Compound & System & Method & Remark & Result \\
\hline
(101)-oriented α-cristobalite SiO$_2$ with a single-silanol surface concentration of 4.9 × 10¹⁴ cm⁻² & N atom (in a molecule with no bond to the surface; bonded to 2 H and N; accepting an H bond from O; one of 2 alike) of intact adsorbed N2H4, coverage 0.61 per nm² & PBEsol ΔSCF on r²SCAN+rVV10 geometries & its lab check passed, but had no case like this & nitrogen 1s ionisation energy referred to the adsorbate-free surface's vacuum level after calibration against a single measured line 406.75 eV \\
amorphous InGaZnO$_4$ (a-InGaZnO$_4$) & O atom (bonded to 2 In and 2 Zn; to 1 In, 1 Ga and 1 Zn without the defect; 1.63 Å from the defect) at an O vacancy (charge +2; the missing O was bonded to 3 In and 1 Zn; nearest metals In at 2.1 Å, Zn at 2.2 Å, In at 2.4 Å, In at 2.9 Å and Ga at 3.0 Å) & r²SCAN & such values missed their lab check; a learned potential made the glass; the sign means little, as η is near 1 & ¹⁷O quadrupole coupling C_Q (eQV_zz/h) 2.61 MHz; asymmetry parameter η of the electric field gradient tensor 0.92 \\